DFT results

Q: What does r2SCAN+rVV10 on rescaled rev-vdW-DF2 geometries give for zinc replacing one molybdenum atom 1.7 Å beneath the silicon-terminated (10-11) face of hexagonal MoSi2 (Zn displaced from the lattice site after relaxation) (remark: the same calculation in rev-vdW-DF2 missed its lab check on pure metals)?
A: The substitution energy (Zn taken from solid Zn, Mo returned to solid Mo) is 2.11 eV and the segregation energy (from the like site 4.6 Å deep, negative if this site is favored) is -1.48 eV.

Q: What does RPBE on rescaled rev-vdW-DF2 geometries give for a single zinc atom substituted into the copper lattice 2.1 Å beneath the (111) face (remark: the same calculation in rev-vdW-DF2 missed its lab check on pure metals)?
A: The substitution energy (Zn taken from solid Zn, Cu returned to solid Cu) is -0.19 eV and the segregation energy (from the like site 4.1 Å deep, negative if this site is favored) is 0.02 eV.

Task: estimate the BEEF-vdW on rescaled rev-vdW-DF2 geometries result for Mg_Si in CoSi2(111) (Si-terminated, top-plane site) (remark: the same calculation in rev-vdW-DF2 missed its lab check on pure metals; the thin clean slab is slightly more stable with its upper planes slid).
Answer: substitution energy (Mg taken from solid Mg, Si returned to solid Si) 0.43 eV and segregation energy (from the like site 6.1 Å deep, negative if this site is favored) -0.78 eV

Task: estimate the BEEF-vdW on rescaled rev-vdW-DF2 geometries result for Br_Al in Al3Ta(110) (Al-terminated, top-plane site) (Br displaced from the lattice site after relaxation) (remark: the same calculation in rev-vdW-DF2 missed its lab check on pure metals).
Answer: substitution energy (Br taken from gaseous HBr minus ½ H2, Al returned to solid Al) -0.26 eV and segregation energy (from the like site 5.3 Å deep, negative if this site is favored) -4.32 eV

Q: What does BEEF-vdW on rescaled rev-vdW-DF2 geometries give for Ni in place of one W atom 4.6 Å below the W(100) surface (remark: the same calculation in rev-vdW-DF2 missed its lab check on pure metals)?
A: The substitution energy (Ni taken from ferromagnetic solid Ni, W returned to solid W) is 1.17 eV.

Q: What does r2SCAN+rVV10 on rescaled rev-vdW-DF2 geometries give for one aluminum atom incorporated in MnP-type RhSi at the rhodium lattice site 0.8 Å below the (011) surface terminated by silicon (lattice parameters b < a < c) (remark: the same calculation in rev-vdW-DF2 missed its lab check on pure metals)?
A: The substitution energy (Al taken from solid Al, Rh returned to solid Rh) is 1.17 eV and the segregation energy (from the like site 3.3 Å deep, negative if this site is favored) is -0.38 eV.

Q: What does RPBE on rescaled rev-vdW-DF2 geometries give for W replacing one Si atom at a depth of 3.5 Å in Ni-terminated δ-Ni2Si(100) (lattice parameters b < a < c) (remark: the same calculation in rev-vdW-DF2 missed its lab check on pure metals; the clean slab may be magnetic; metastable, as a structure with a displaced host atom lies lower)?
A: The substitution energy (W taken from solid W, Si returned to solid Si) is 2.67 eV.

Task: estimate the BEEF-vdW on rescaled rev-vdW-DF2 geometries result for a single arsenic atom substituted into the iridium lattice 1.8 Å beneath the (100) face (remark: the same calculation in rev-vdW-DF2 missed its lab check on pure metals; the real surface reconstructs, unlike this one; metastable, as a structure with a displaced host atom lies lower).
Answer: substitution energy (As taken from gaseous AsH3 minus 3/2 H2, Ir returned to solid Ir) 0.58 eV and segregation energy (from the like site 3.8 Å deep, negative if this site is favored) -0.19 eV

Q: What does BEEF-vdW on rescaled rev-vdW-DF2 geometries give for S substituting for one Ti atom at a depth of 1.3 Å in Al-terminated Al3Ti(110) (S displaced from the lattice site after relaxation) (remark: the same calculation in rev-vdW-DF2 missed its lab check on pure metals; metastable, as the impurity lies lower away from the site)?
A: The substitution energy (S taken from gaseous H2S minus H2, Ti returned to solid Ti) is 1.18 eV and the segregation energy (from the like site 4.0 Å deep, negative if this site is favored) is -0.52 eV.

Q: What does BEEF-vdW on rescaled rev-vdW-DF2 geometries give for Ag in place of one Rh atom in the top plane of the Rh(111) surface (remark: the same calculation in rev-vdW-DF2 missed its lab check on pure metals)?
A: The substitution energy (Ag taken from solid Ag, Rh returned to solid Rh) is 0.06 eV and the segregation energy (from the like site 4.3 Å deep, negative if this site is favored) is -1.14 eV.

Q: What does rev-vdW-DF2 give for substitutional Mg at the Al site 5.5 Å below the Al-terminated γ-TiAl(110) surface (indices in the basis of the four-atom cell's lattice vectors) (remark: this method missed its lab check on pure metals)?
A: The substitution energy (Mg taken from solid Mg, Al returned to solid Al) is 1.36 eV.

Q: What does RPBE on rescaled rev-vdW-DF2 geometries give for a single germanium atom substituted into the palladium lattice 2.3 Å beneath the (111) face (remark: the same calculation in rev-vdW-DF2 missed its lab check on pure metals)?
A: The substitution energy (Ge taken from solid Ge, Pd returned to solid Pd) is -1.68 eV and the segregation energy (from the like site 4.5 Å deep, negative if this site is favored) is -0.05 eV.

Task: estimate the r2SCAN+rVV10 on rescaled rev-vdW-DF2 geometries result for Pt_Al in IrAl(110) (top surface layer, Al/Ir-terminated) (remark: the same calculation in rev-vdW-DF2 missed its lab check on pure metals).
Answer: substitution energy (Pt taken from solid Pt, Al returned to solid Al) 2.44 eV and segregation energy (from the like site 4.4 Å deep, negative if this site is favored) -1.42 eV

Task: estimate the DFT-r2SCAN result for Au on Ti's site in amorphous Ti42Si8N50 (mean over sites) (remark: not checked against measurements; a learned potential made the glass).
Answer: substitution energy (against bulk Au and bulk Ti) 3.77 eV

Q: What does rev-vdW-DF2 give for W substituting for one Al atom at a depth of 2.1 Å in Al/Ni-terminated NiAl(110) (remark: this method missed its lab check on pure metals)?
A: The substitution energy (W taken from solid W, Al returned to solid Al) is 1.98 eV and the segregation energy (from the like site 4.2 Å deep, negative if this site is favored) is -0.40 eV.

Task: estimate the RPBE on r2SCAN geometries result for an Ti atom occupying an Ta site in amorphous Ta50C25N25 (average over sites) (remark: not checked against measurements; a learned potential made the glass).
Answer: substitution energy (against bulk Ti and bulk Ta) -0.76 eV

Task: estimate the BEEF-vdW on rescaled rev-vdW-DF2 geometries result for the TiSi(210) slab with one F atom substituted at the Ti site 5.1 Å below its Si/Ti-terminated surface (axes b < c < a, F relaxes off the site) (remark: the same calculation in rev-vdW-DF2 missed its lab check on pure metals).
Answer: substitution energy (F taken from gaseous HF minus ½ H2, Ti returned to solid Ti) 4.12 eV

Q: What does rev-vdW-DF2 give for the Sn_Al defect in the first atomic plane of the Al-terminated (001) facet of θ-CuAl2 (remark: this method missed its lab check on pure metals)?
A: The substitution energy (Sn taken from solid α-Sn, Al returned to solid Al) is -0.20 eV and the segregation energy (from the like site 4.7 Å deep, negative if this site is favored) is -0.91 eV.

Task: estimate the rev-vdW-DF2 result for the RuAl(110) slab with one P atom substituted at the Ru site 4.2 Å below its Al/Ru-terminated surface (remark: this method missed its lab check on pure metals).
Answer: substitution energy (P taken from gaseous PH3 minus 3/2 H2, Ru returned to solid Ru) 0.66 eV

Task: estimate the rev-vdW-DF2 result for F substituting for one Ni atom at a depth of 5.0 Å in Ni/Si-terminated NiSi(010) (off-site relaxation of F, indices for a cell with b < a < c) (remark: this method missed its lab check on pure metals).
Answer: substitution energy (F taken from gaseous HF minus ½ H2, Ni returned to ferromagnetic solid Ni) 3.19 eV

Q: What does rev-vdW-DF2 give for Cu substituting for one Pt atom at a depth of 4.0 Å in Si-terminated PtSi(011) (lattice parameters b < a < c) (remark: this method missed its lab check on pure metals)?
A: The substitution energy (Cu taken from solid Cu, Pt returned to solid Pt) is 1.40 eV.

Task: estimate the rev-vdW-DF2 result for Si in place of one Ti atom 0.2 Å below the Si/Ti-terminated Ti5Si3(0001) surface (remark: this method missed its lab check on pure metals; a whole plane shifted sideways, so it may depend on the slab's size).
Answer: substitution energy (Si taken from solid Si, Ti returned to solid Ti) 0.39 eV and segregation energy (from the like site 5.1 Å deep, negative if this site is favored) -1.79 eV

Q: What does r2SCAN+rVV10 on rescaled rev-vdW-DF2 geometries give for Si substituting for one Al atom at a depth of 4.9 Å in Al/Sc-terminated Al3Sc(111) (remark: the same calculation in rev-vdW-DF2 missed its lab check on pure metals)?
A: The substitution energy (Si taken from solid Si, Al returned to solid Al) is 0.17 eV.

Q: What does BEEF-vdW on rescaled rev-vdW-DF2 geometries give for Al in place of one Ru atom in the top plane of the Ru(10-11) surface (remark: the same calculation in rev-vdW-DF2 missed its lab check on pure metals)?
A: The substitution energy (Al taken from solid Al, Ru returned to solid Ru) is -1.63 eV and the segregation energy (from the like site 4.4 Å deep, negative if this site is favored) is -0.91 eV.